HSE06 ΔSCF on r²SCAN+rVV10 geometries gives a surface Al atom (bonded to 3 O, and to O of the adsorbate; 0.5 Å above the adsorbate-free surface's top heavy atom) beside reacted acetic acid (split into C2H3O2 (on Al) and H (on O)) on bare α-Al$_2$O$_3$ (0001) substrate (at a coverage of 0.73/nm²) (remark: other products may be lower) a binding energy offset of the aluminum 2p3/2 photoemission peak from the substrate's own peak of 0.16 eV.